Calculated properties

We ran r²SCAN+rVV10 on tetragonal CsHf8Zn2Bi4 (space group P4/mmm) and found that its formation energy per atom is -0.26 eV atom⁻¹.
When MgHfN2 (space group I41/amd) is calculated with DFT-r2SCAN, the shear modulus is 158 GPa and the tensile modulus is 377 GPa.